Calculated properties

breakdown of Mo(PF3)6* into Mo(PF3)5* and PF3* on an Mo(110) surface carrying a preadsorbed I layer of 3.4 atoms per nm², surface cell area 1.75 nm² by harmonic transition-state theory on optB88-vdW//rev-vdW-DF2 (remark: the same calculation in rev-vdW-DF2 missed its lab check on clean surfaces' barriers; the barrier may be too high, as the path starts above the reactants' lowest state; only an estimate, as no saddle converged) → base-10 logarithm of the reaction probability per incident gas molecule at 300 °C, if not blocked by the layer -10.1
the reaction CH3CH2OH* → CH3CH2O* + H* on Rh(111) precovered with 1.9 (Cp) per nm², 1.57 nm² cell by harmonic transition-state theory on RPBE//rev-vdW-DF2 (remark: any barrier to entering the layer is left out) → base-10 logarithm of the reaction probability per incident gas molecule at 300 °C, if not blocked by the layer -12.2
bond-breaking step HCHO* → CH2* + oxygen adatom on ruthenium (0001) with a preadsorbed CO density of 9.8 nm⁻², surface cell area 1.02 nm² by harmonic transition-state theory on RPBE//rev-vdW-DF2 (remark: any barrier to entering the layer is left out) → base-10 logarithm of the reaction probability per incident gas molecule at 300 °C, if not blocked by the layer -15.4